Computed values

W (space group Im-3m, #229), randomly placed Ag atoms on W sites, 6.0 for every 100 atomic sites of the perfect crystal; DFT (PBEsol); r.m.s. atomic displacement √⟨u²⟩ relative to the lattice sites 0.04 Å; largest principal strain against the perfect crystal at equal volume, in any cell, uncertain by up to 2 points 0.1 %
reactant complex of the gas-phase abstraction MoH2(EtCp)2 + CH3 → MoH2(cyclo[C(CH2CH2)CHCHCHCH])(EtCp) + CH4, multiplicity: doublet; ωB97X-D3(BJ); ΔS with respect to the free reactants at 298 K and 1 bar -101.3 J/(mol K); total Hirshfeld charge of the reactant 1 fragment 0.00 e; fragment spin population of reactant 1 0.04
(10-10) surface of AlN with one NH2 group bonded to each outermost aluminum and one hydrogen atom to each outermost nitrogen, band of the bend of NH bonded to three Al (the 2nd highest in wavenumber of 3 such; one mode per cell) at the reacting site after the step N-H* + N-Hf(NH2)3* → (N)2Hf(NH2)2* + NH3 (earlier: HfCl4 binds at N-H and loses Cl as HCl, then NH3 replaces the grafted group's Cl with NH2, releasing HCl (three times)), slab model with a cell area of 0.9 nm²; rev-vdW-DF2 (remark: the product may have lower forms); harmonic vibrational frequency 995 cm⁻¹
amorphous phase of In-Ga-Zn-O with 2:3:1 cation stoichiometry, Zn atom (bonded to 4 O at 1.89 to 2.14 Å), undefected host, quenched structure no. 8; r2SCAN meta-GGA (remark: such values missed their lab check; a learned potential made the glass); ⁶⁷Zn NQCC (C_Q) 26.1 MHz; η (EFG) 0.69
cleavage of Co(CH2CHCH2)(CO)3* into Co(CH2CHCH)(CO)3* + H* on a CoSi2(111) slab terminated by Si and pre-covered by 6.1 CH2CHCH2 per nm², periodic surface cell of 1.49 square nanometres; r²SCAN+rVV10//rev-vdW-DF2 (remark: the same calculation in rev-vdW-DF2 missed its lab check on clean surfaces' barriers; the surface itself rearranges; it binds differently on the clean surface); change in transition-state energy from the clean surface, with both energies relative to the gas 2.56 eV
the reaction NiCl* + H* → Ni* + HCl* on Al-terminated NiAl(100); RPBE//rev-vdW-DF2 (remark: freeing the products takes more than this barrier; the path's real top is probably higher; only an estimate, as no saddle converged; a reactant or product has no intact minimum); activation energy relative to the separately adsorbed reactants 1.99 eV
the reaction AlH(CH3)2* → Al(CH3)2* + H* on Al-terminated Al3Ta(110) precovered with 5.7 I per nm², 1.4 nm² cell; harmonic transition-state theory on rev-vdW-DF2 (remark: this method missed its lab check on clean surfaces' barriers; any barrier to entering the layer is left out); decadic logarithm of the reactive sticking coefficient at 300 °C in the absence of blocking by the layer 0.0
Ti-Al compound TiAl3 (space group I4/mmm, #139), Ru diffusion via vacancies, starting from an Ru_Al–V_Al pair, whose minimum-energy arrangement puts Ru on the Ti sublattice; RPBE on r²SCAN geometries (remark: the same calculation in r2SCAN missed its lab check; an upper bound); diffusion activation energy at constant vacancy concentration 0.74 eV
Hf(NMe2)4 adsorbed on bare diamond(100), with symmetric dimers (2×1), non-dissociative adsorption, θ = 0.99 nm⁻²; HSE06-D3//r²SCAN+rVV10 (remark: the same calculation in r2SCAN+rVV10 missed its lab check; partly dissociated, with a bond stretched by over 18%; at best metastable, as a reacted form is lower in r2SCAN+rVV10); E_ads (negative for stable adsorption) -3.17 eV
Os2Al3 (space group I4/mmm), free-standing 3.09 nm thick (101) film, 51 atomic layers, both faces Al-terminated and cut 0.59 Å above the next Al layer, 300 K, current along [010]; PBEsol on rescaled r²SCAN geometries (remark: not checked against measurements; functionals differ widely on its moments); ballistic Landauer conductance per unit width at μ − EF = -0.2 eV 26.9 G₀/nm; ballistic Landauer conductance per unit width at μ − EF = -0.1 eV 22.9 G₀/nm; ballistic Landauer conductance per unit width at μ − EF = +0.1 eV 20.3 G₀/nm; ballistic Landauer conductance per unit width at μ − EF = +0.2 eV 16.9 G₀/nm
Janus MoSSe homobilayer with atomic sequence Se-Mo-S-S-Mo-Se and stacking sequence AbA BcB from bottom to top, +4% equibiaxial strain, bottom-up stacking notation, uppercase anions; HSE06 on r²SCAN+rVV10 geometries (remark: not checked against measurements); ΔEVB at K (two highest valence bands) 73 meV; difference in mean electrostatic potential at the atomic sites (upper layer minus lower) -69.3 mV
amorphous In-Zn-O with In:Zn = 1:3, O atom (bonded to 1 In and 3 Zn; 3.22 Å from the defect) at an O vacancy holding one H (charge -1; as H on metal; the missing O was bonded to 1 In and 3 Zn; nearest metals In at 1.7 Å, Zn at 1.9 Å, Zn at 2.0 Å, Zn at 2.2 Å and Zn at 3.1 Å); r2SCAN meta-GGA (remark: not checked against measurements; a learned potential made the glass; it may ionize in a larger cell; metals trap two of the electrons, and in HSE06 such forms are almost never as stable as charge +1; without the cell's charged background, about 0.2 eV higher per unit of positive charge; with the core hole its sign may differ); O 1s binding energy shift in the initial-state approximation, relative to the O mean in the pristine film -0.07 eV; initial-state ΔBE(O 1s) vs. the same atom without the defect -0.02 eV
Si2N2O (space group Cmc2_1, #36), O–C defect pair (O_N–C_N), charge +1, spin 1/2, about C1 symmetry, nucleus: N with 3 Si at 1.69 to 1.74 Å, 2.82 Å from the atom with the most spin; PBEsol on HSE06 geometries; ¹⁴N Fermi contact hyperfine constant 7.01 MHz; dipolar hyperfine coupling T of ¹⁴N (A∥ = A_iso + 2T) 2.13 MHz; ¹⁴N NQCC -1.96 MHz; integrated spin magnetization in the atom's Voronoi volume 0.041 electrons
m-HfO2, Y–In defect pair (Y_Hf–In_Hf), charge -1, spin 1/2, about C1 symmetry, nucleus: Y with 7 O at 2.17 to 2.34 Å, part of the defect, 4.3 Å from the atom with the most spin; PBEsol on HSE06 geometries (remark: this charge is never the stable one); integrated spin magnetization in the atom's Voronoi volume 0.002 electrons
amorphous SiO2 surface carrying 4.1 × 10¹⁴ OH/cm², band of the C-C stretch of CH3 bonded to C (mixed with the C-C stretch of CH2 bonded to C and Si; one mode per cell) at the reacting site after the step O-H* + Si(nPr)(OMe)3 → O-Si(nPr)(OMe)2* + MeOH, slab model with a cell area of 1.5 nm²; rev-vdW-DF2 (remark: not checked against measurements; one small patch, and a learned potential made the glass; the product may have lower forms); IR intensity per cell from the dynamic dipole normal to the surface 0.2 km/mol
gas-phase oxidative addition Mo(EtCp)2 + SiH4 → MoH(EtCp)2(SiH3); ωB97X-D3(BJ); Mo partial charge in the first reactant (Hirshfeld scheme) 0.36 e; Si–H bond length (reacting bond, second reactant) 1.48 Å; Mayer bond order of the second reactant's reacting silicon–hydrogen bond 0.96; Hirshfeld charge on Si in the second reactant 0.29 e
zinc-blende SiC, substitutional Co impurity at the C site (Co_C), off-site Co (Co_i-vacancy-like), q = +2, spin moment 1 μB per defect, n_def = 1×10²⁰ cm⁻³, carrier scattering not included; HSE06 (partly with r²SCAN force constants) + T-matrix and Boltzmann transport (remark: the same calculation in r2SCAN missed its lab check on dopants that give free carriers; the defect's scattering is probably a little low; leaves out scattering by the defect's spin or reorientation; may not be converged in the phonon mesh; from a small supercell, whose images affect the defect strongly; rough, as a distortion around the defect is nearly unstable); lattice thermal conductivity at room temperature with a boundary scattering length of 20 nm 26.9 W m-1 K-1; lattice thermal conductivity at room temperature with a boundary scattering length of 100 nm 50.4 W m-1 K-1; lattice thermal conductivity at room temperature with a boundary scattering length of 1000 nm 70.3 W m-1 K-1
hydroxylated β-Ga2O3(010) with 5.8 terminal and 5.8 bridging OH/nm², reaction O-In(acac)2* + H2O → O-In(OH)(acac)* + Hacac (co-reactant's ligand exchange; following O-H* + In(acac)3 → O-In(acac)2* + Hacac; the grafted In is bonded to one O and two OH of the surface), 1.37 nm² simulation cell; HSE06-D3(BJ)//r²SCAN+rVV10 (remark: r2SCAN+rVV10 missed its lab check on barriers; a higher saddle may lie on the way; a lower path may exist; the barrier may be largely the molecule's release from another site; the reference surface relaxed to a lower form); surface reaction barrier from the adsorbed reactant, E_act 1.69 eV; transition-state energy relative to the separated reactants 0.82 eV; reverse barrier relative to an intermediate state 0.41 eV
Ru2Al3 (space group I4/mmm), P trapped at a vacancy of Ru, P next to 4 Ru and 5 Al, one Al atom moved from its own site to a site of Ru, including the vacancy's formation, P taken from P2 gas, removed Ru referred to the pure element; RPBE on rescaled r²SCAN geometries (remark: not checked against measurements); heat of solution without zero-point correction 0.11 eV; ΔE_sol (with r2SCAN ZPE correction) 0.15 eV
amorphous In-Ga-O with In:Ga = 1:5, Ga atom (bonded to 4 O; 3.68 Å from the defect) at an O vacancy (charge 0; the missing O was bonded to 3 Ga; nearest metals Ga at 1.4 Å, Ga at 1.8 Å, Ga at 2.2 Å, Ga at 3.4 Å and Ga at 3.4 Å); r2SCAN meta-GGA (remark: not checked against measurements; a learned potential made the glass; with the core hole its sign may differ); Ga 1s binding energy shift in the initial-state approximation, relative to the Ga mean in the pristine film 0.10 eV; initial-state ΔBE(Ga 1s) vs. the same atom without the defect 0.08 eV
WO3 glass, reaction W-O + NH3 → W-NH2 + H-O of one molecule with one W-O bond, mean of representative bonds, n = 3; r²SCAN+rVV10 (remark: this method missed its lab check on reaction energies; a learned potential made the glass; its cells are open ones, with large voids; the search is unsure in glasses with a metal; at some sites the attacked bond doesn't fully break); overall reaction energy from the free gas molecule and guest-free glass to the product (negative if downhill) -0.11 eV
amorphous phase of In-Ga-Zn-O with 3:1:1 cation stoichiometry, hydroxyl's O at interstitial H (charge -1; with two electrons trapped on metals); HSE06 ΔSCF on r²SCAN geometries (remark: a learned potential made the glass; without the cell's charged background, about 0.2 eV higher per unit of positive charge; most sites may ionize in a larger cell; some sites aren't minima in HSE06; most sites include a lasting rearrangement of the glass; most sites are probably less stable than at charge +1); mean O 1s core-level binding-energy shift over 33 sites (relative to the O mean in the defect-free film) 1.09 eV; O 1s core-level shift (CLS) from the mean O 1s BE of the defect-free film, minimum across 33 sites 0.16 eV; highest O 1s core-level shift among 33 sites, relative to the mean O 1s binding energy of the defect-free film 2.26 eV; average O 1s binding energy shift of the 9 O atoms coordinated by 2 In, with respect to the O average in the defect-free film 0.85 eV; average O 1s binding energy of the 10 sites bonded to 2 In and 1 Zn minus the average for O in the defect-free film 0.88 eV; average O 1s binding energy of the 4 sites bonded to 1 In and 2 Zn minus the average for O in the defect-free film 1.31 eV
[Co(SO4)(OH)(H2O)4] species in an aqueous medium, octahedral, singlet, ligand bound by 1 sulfuryl O; ligand, in any protonation state: sulfate; ωB97M-V/SMD//B3LYP-D4 with no outer waters; IAO charge on Co 1.47 e; IAO charge on the SO4 ligand -1.51 e; hydroxide ligand IAO charge -0.55 e; mean IAO charge of the aqua ligands 0.15 e; intrinsic atomic orbital (IAO) charge of the most positive hydrogen 0.447 e
Ge-O bond-breaking step in wet etching of GeO2 (modeled by the Ge(OH)3-OGe(OH)3 cluster) by liquid water, microsolvated by 6 additional waters, in pure water, associative channel; r²SCAN-D4/SMD//B3LYP-D4 (remark: this method missed its lab check; in ωB97M-V/SMD it lies below a neighboring minimum, so is no barrier from that side); Gibbs energy ΔG of transition state 2 (transfer of hydrogen) relative to the infinitely separated reactants at 25 °C 8.1 kJ/mol; ΔG(TS3, H transfer) vs. separated reactants at 25 °C 11.2 kJ/mol
amorphous Ga-Zn oxide (Ga:Zn = 2:1), Ga atom (bonded to 4 O; 3.87 Å from the defect) at an O vacancy (charge 0; the missing O was bonded to 3 Ga; nearest metals Ga at 1.4 Å, Ga at 1.6 Å, Ga at 2.0 Å, Zn at 3.4 Å and Ga at 3.5 Å); HSE06 on r²SCAN geometries (remark: such values missed their lab check; a learned potential made the glass); ⁷¹Ga quadrupolar coupling constant C_Q 20.4 MHz
amorphous phase of In-Ga-Zn-O with 10:1:1 cation stoichiometry, O atom (neighbours In at 2.11 Å (which has 5 O), In at 2.15 Å (6 O), In at 2.23 Å (4 O), In at 2.38 Å (6 O); 1.89 Å from the defect) at an O vacancy (charge 0; the missing O was bonded to 3 In; nearest metals In at 2.1 Å, In at 2.2 Å, In at 2.8 Å, In at 3.6 Å and In at 3.6 Å), broadening = 1 eV, energy calibrated to expt. ZnO peak; LAK with a full core hole on r²SCAN geometries (remark: not checked against measurements; a learned potential made the glass; it may ionize in a larger cell; includes a lasting rearrangement of the glass); O K-edge σ_abs at peak 1 of 2 0.90 Mb; O K-edge XAS intensity at the top of peak 2 of 2 (as a cross section) 0.76 Mb
adsorbed Bi monomer at a type-B step (triangular microfacet) on Rh(111); RPBE; E_step − E_terrace (adatom at the lower step edge) -0.519 eV
rearranged form of amorphous Si3N4 with F and NH, one impact of a neutral 25 eV Ne atom, incident along the normal, aimed at a point 0.1 Å from the highest Si atom, on a line that passes 0.69 Å from F 0.6 Å above the top and 0.10 Å from Si 0.8 Å below the top, slab at 0 K; r²SCAN molecular dynamics (remark: one trajectory, not a mean; a learned potential made the glass); kinetic energy of the remaining atoms at the end of the simulation (251 fs) 7.03 eV; final potential energy gain after 251 fs 11.47 eV; accumulated damping loss E_damp to the surrounding solid at the last time step (t = 251 fs) 5.92 eV
ethylenediamine-assisted Si–O hydrolysis step in the aqueous etching of SiO2 (modeled by the Si(OSiH3)3-OH cluster), 1 M etchant plus 3 more explicit water molecules, associative channel, second alternative to the lowest channel identified; LC-ωPBE-D3(BJ)/SMD//B3LYP-D4 (remark: this method missed its lab check); overall free-energy barrier ΔG‡ (25 °C, largest climb from the reactants or any earlier minimum) 63.3 kJ/mol
GaN (gallium nitride), Zn–As defect pair (Zn_Ga–As_N), charge-state-specific ground-state geometry; DD-r²SCAN (remark: the spin is unsure; not checked against measurements); min eig(Pij), elastic dipole tensor, q = +1, EF − E_VBM = 0 (positive for expansion) 14.7 eV; second-largest principal value of the elastic dipole tensor Pij at q = +1 with the Fermi level at the valence band edge (positive sign for expansion) 23.8 eV; largest elastic dipole eigenvalue at charge +1, Fermi energy at the valence-band maximum (positive if the lattice expands) 25.6 eV
amorphous In-Zn-O with In:Zn = 5:1, O atom (bonded to 4 In at 2.10 to 2.35 Å), undefected host, quenched structure no. 6; r2SCAN meta-GGA (remark: such values missed their lab check; a learned potential made the glass); electric quadrupole coupling constant C_Q of the O-17 nucleus 1.54 MHz; η (EFG) 0.72
reaction Ru(Me-amd)2(CO)2* → Ru(Me-amd)(CO)2* + Me-amd* on Ru(0001) precovered with 5.0 H per nm², 1.59 nm² cell, Me-amd: N,N'-dimethylacetamidinate; r²SCAN+rVV10//rev-vdW-DF2 (remark: the same calculation in rev-vdW-DF2 missed its lab check on clean surfaces' barriers; the search may have missed a lower arrangement of the layer; the clean surface was searched harder than the layer); change in transition-state energy from the clean surface, with both energies relative to the gas 0.23 eV